DFT results

1. U8VMo2Tc in P6mm: r²SCAN+rVV10 magnetic moment per atom 0.00 Bohr magnetons per atom